DFT results

Crystal	Space group	System	Theory	PM-phase bandgap E$_g$ in the DMFT calculation of optical spectra [eV]	Absorption coefficient at a wavelength of 633 nm from dynamical mean-field theory [per μm]
tetragonal LiMnO2	I41/amd	double counting: following, kelvin: 600, wavelength: 633	r2SCAN+DMFT at 600 K with no U on the anions	1.8	2.8